Calculated properties

formula & method & shortest rhodium-rhodium distance [Å] \\
\hline
asymmetric Σ3 [1$\bar{1}$0] tilt grain boundary with (771)/(113) boundary planes in fcc Rh & r2SCAN & 2.57 \\